Computed values

Pd2NiTi3Ge3 [Amm2] was studied in MACE-MPA-0 (machine-learned potential), where its bulk modulus B equals 146 GPa.
Within PET-OMat-S (machine-learned potential), NiPt3Si4 [Pm] is found to have a bulk modulus B of 170 GPa.